1. TiP-type HfAs in P63/mmc: HSE06 with spin–orbit coupling S_undoped(300 K) with DOS scattering -7 μV K⁻¹
2. alpha-zirconium nitride iodide: HSE06 with spin–orbit coupling S_undoped(900 K) with DOS scattering -328 μV K⁻¹